Calculated properties

crystal & symmetry & functional & ΔEf [eV/atom] \\
\hline
In₂CF₂ & P-3m1, no. 164 & LDA & -0.91 \\